Computed values

GGA-PBEsol run on monoclinic Pb₂SSe₂Sn₂Te (space group No. 8) (remark: doubtful: the gap is so narrow that the bands may be crossed or inverted) finished: calculated Eg^dir = 0.112 eV
GGA-PBEsol run on orthorhombic Ag₂Au₂BaMg₄Sr (space group No. 38) finished: DOS within ~0.4 eV of EF = 0.528 states/eV per atom, arithmetic mean of the Voigt and Reuss shear moduli = 16.51 GPa, Young's modulus (Voigt–Reuss–Hill average) = 44.42 GPa, highest zone-center phonon frequency of the computed cell = 267.3 cm-1, ΔH_mix relative to BaMg₂AuAg (I4mm) and SrMg₂AuAg (I4mm) = 3.407 meV atom⁻¹, Poisson's ratio (Voigt–Reuss–Hill average) = 0.345
r2SCAN meta-GGA run on monoclinic Ge₂S₄SbScSe (space group No. 8) finished: mean atomic volume = 24.0 Å3/atom
HSE06 hybrid DFT run on cubic CdSn (space group No. 221) (remark: doubtful) finished: average vF = 13.99 10⁵ m/s
HISS run on hexagonal NiTaZn (space group No. 194) finished: DOS within ~0.2 eV of EF = 0.365 states/eV per atom
PET-MAD-S 1.6 (machine-learned potential) run on orthorhombic Br₄CsFr₃I₄ (space group No. 38) finished: E_form = -1.39 eV atom⁻¹
PET-MAD-S 1.6 (machine-learned potential) run on MgLa4Al (space group P4/mmm) (remark: doubtful: it relaxed to a cell whose proportions differ from the given one's by over 8%) finished: frequency of the lowest Γ-point optical mode (negative values denote imaginary frequencies) = 47.77 cm-1
MACE-MPA-0 (machine-learned potential) run on orthorhombic CaLaPtRh (space group No. 38) finished: arithmetic mean of the Voigt and Reuss shear moduli = 25.02 GPa, Young's modulus (Voigt–Reuss–Hill average) = 67.12 GPa, Poisson's ratio (Voigt–Reuss–Hill average) = 0.342, polycrystalline longitudinal sound velocity = 3.531 km s⁻¹, shear sound speed (polycrystalline) = 1.732 km s⁻¹, θD from elastic constants = 201.5 K
HSE06+D3(BJ) run on orthorhombic AsBInN (space group No. 38) finished: calculated bandgap energy = 1.89 eV
r2SCAN meta-GGA run on zircon-type LuVO4 (space group I41/amd), +2% uniaxial strain along [110], other dimensions held finished: frequency of the lowest Γ-point optical mode (negative values denote imaginary frequencies) = 104.1 cm-1, ε∞ (isotropic average) = 4.097, orientationally averaged refractive index in the long-wavelength limit = 2.024
r2SCAN meta-GGA run on Cu2CdGeTe4 (space group I-42m), -1.6% uniaxial strain along [001] (remark: without LO-TO splitting) finished: highest Γ-point phonon frequency = 224 cm-1
GGA-PBEsol run on triclinic AlInO₈Os₂ (space group No. 2) finished: ΔH_mix relative to OsAlO₄ (P21/c) and OsInO₄ (P21/c) = 18.66 meV atom⁻¹, Poisson's ratio (Voigt–Reuss–Hill average) = 0.311, polycrystalline longitudinal sound velocity = 6.530 km s⁻¹, shear sound speed (polycrystalline) = 3.419 km s⁻¹, θD from elastic constants = 516.2 K